Calculated properties

Compound & Space group & Method & N-type doping limit below the conduction-band bottom [eV] & P-type doping limit above the valence-band top [eV] \\
\hline
chalcopyrite ZnGeP2 & I-42d, tetragonal & the study of doping limits (r²SCAN, against HSE06's band edges) & 0.229 & -0.15 \\